DFT-r2SCAN gives a neutral missing Zn atom (v_Zn) (site 1 of 4) in monoclinic ordered Mg0.125Zn0.875O (C2) (32-atom cell) a calculated largest eigenvalue gap in the neighborhood of the Fermi level of 1.571 eV and a calculated E_LUMO − E_HOMO of 0.000 eV.